Calculated properties

DFT (PBEsol) predicts that Rb2LiYF6 (space group Fm-3m) has a lowest optical-branch frequency at the BZ center (negative for an imaginary mode) of 61.10 cm-1, an average ε_∞ of 2.275, a directionally averaged long-wavelength refractive index of 1.508 and an optical anisotropy Δn (n_e − n_o) of 0.000.
Tersoff (force field) gives Si7C (space group Amm2) a lowest optical-branch frequency at the BZ center (negative for an imaginary mode) of 180.9 cm-1.
r2SCAN meta-GGA gives KNaCdS2 (space group P2/c) a lowest optical-branch frequency at the BZ center (negative for an imaginary mode) of -88.24 cm-1, an average ε_∞ of 3.290 and a directionally averaged long-wavelength refractive index of 1.814.
HSE06 hybrid DFT predicts that BaAgZnIn (space group R3m) has a lowest optical-branch frequency at the BZ center (negative for an imaginary mode) of 57.09 cm-1.